We ran r²SCAN+U and HSE06 on Fe$_{4}$O$_{3}$F$_{5}$ (Cmcm) and found that its static permittivity is 13.8. When TaVO$_{5}$ (P4/n) (600 K) is calculated with r²SCAN, the frequency below which heat is carried in 100 nm grains (50%) is 81 cm-1 and the frequency below which heat is carried in 100 nm grains (90%) is 377 cm-1. We ran r²SCAN on LiScGeO$_{4}$ (Pnma) and found that its mean phonon frequency (Li) is 294 cm-1, its mean phonon frequency (Sc) is 284 cm-1, its mean phonon frequency (Ge) is 296 cm-1 and its mean phonon frequency (O) is 454 cm-1. When electrons in HgGeSe (P3m1) is calculated with HSE06 with spin–orbit coupling, the highest power factor over relaxation time (with a coefficient of at least 100 microvolt per K, 600 K) is 28 ×10¹⁰ W/(m K² s) and the highest power factor over relaxation time (with a coefficient of at least 100 microvolt per K, 900 K) is 57 ×10¹⁰ W/(m K² s). We ran r²SCAN with spin–orbit coupling on hole-type charge carriers in LaZnPO (P4/nmm) (remark: The undoped crystal's own electrons and holes change the coefficient by 10 μV/K or more up to 10¹⁸ per cm³ at 900 K, and the second set's often at heavier doping and lower temperature too. Those values hang on the gap, and on giving electrons and holes the same relaxation time. r2SCAN usually makes a gap too narrow. HSE06 gives these bands a gap of 1.40 eV) and found that its highest power factor over relaxation time (300 K) is 14 ×10¹⁰ W/(m K² s), its highest power factor over relaxation time (600 K) is 32 ×10¹⁰ W/(m K² s) and its highest power factor over relaxation time (900 K) is 49 ×10¹⁰ W/(m K² s). When Y3Rh3Ga8 (Immm) is calculated with r²SCAN, the plasma energy is 3.1 eV, the root mean square Fermi speed is 0.35 ×10⁶ m/s, the coupling weighted logarithmic mean phonon energy is 14 meV, the coupling weighted root mean square phonon energy is 17 meV, the lambda times mean square phonon energy is 150 meV² and the phonon energy below which half of lambda lies is 14 meV. When Pr$_{4}$NS$_{3}$Cl$_{3}$ (P6$_{3}$mc) is calculated with r²SCAN, the mean phonon frequency (Pr) is 113 cm-1, the mean phonon frequency (N) is 478 cm-1, the mean phonon frequency (S) is 214 cm-1 and the mean phonon frequency (Cl) is 153 cm-1. We ran r²SCAN on Cu3VSe2S2 (Cmm2) and found that its rms displacement at 298 K (Cu, a) is 0.112 Å, its rms displacement at 298 K (Cu, b) is 0.115 Å, its rms displacement at 298 K (Cu, c) is 0.114 Å, its rms displacement at 298 K (V, a) is 0.079 Å, its rms displacement at 298 K (V, b) is 0.080 Å and its rms displacement at 298 K (V, c) is 0.080 Å.